Crystal	Symmetry	System	Method	Remark	Result
ordered Sn0.5Ge0.5Se2	P4122	temperature: 900, bands: hse06, carriers: holes, doping: 19	AMSET without the carriers' screening of phonons (r2SCAN's bands fitted to HSE06's, with spin-orbit coupling)	-	thermoelectric power from AMSET for 10¹⁹ holes/cm³ at 900 K -170 μV K⁻¹; AMSET-calculated p-type power factor maximized over carrier concentration at 900 K 20.3 μW/(cm K²); doping-optimised p-type AMSET power factor along the most favourable axis at 900 K 21.1 μW/(cm K²); thermoelectric power factor (PF) anisotropy ratio, best/worst axis, with hole doping optimized for the best axis (AMSET, T = 900 K) 1.1; figure of merit zT at 900 K and optimal hole doping, using an assumed value of κl 1.25
TiTaV2O5N	P1	-	r2SCAN+U with independent particles and r2SCAN+U's gap, where absorption reaches 1 per μm	by direct transitions alone, 0.13 eV above the indirect gap	threshold energy hν for an absorption coefficient of 1 per micron 1.19 eV
CoSn-type PtTl	-	(0001) surface plane	r2SCAN meta-GGA	-	vacuum work function 3.79 eV
LuBN2	P21	(100) surface plane	r2SCAN meta-GGA	-	surface energy per unit area 1.29 J m-2